Computed values

DD-PBE0 on HSE06 geometries gives a N dopant on an O site next to a Ba dopant on a Hf site in m-hafnium oxide (charge +2, spin 1/2, on the O site with 3 Hf at a mean 2.08 Å, about C1 symmetry, nucleus: Ba with 9 O at 2.32 to 3.16 Å and 1 N at 2.85 Å, part of the defect, 2.85 Å from the atom with the most spin) a quadrupole coupling constant eQV_zz/h of ¹³⁷Ba of 169 MHz and a N↑ − N↓ in the atom's Voronoi cell of 0.002 electrons.